Computed values

compound, symmetry, system, method, result
Tl2AgBrCl2, No. 65, -, r²SCAN, density 6.36 g/cm³; energy above competing phases 27 meV/atom
LiGaAl2SnAs4, No. 160, temperature: 300, HSE, lattice thermal conductivity along c at 300 K by the Boltzmann equation in HSE06 2.79 W/(m K)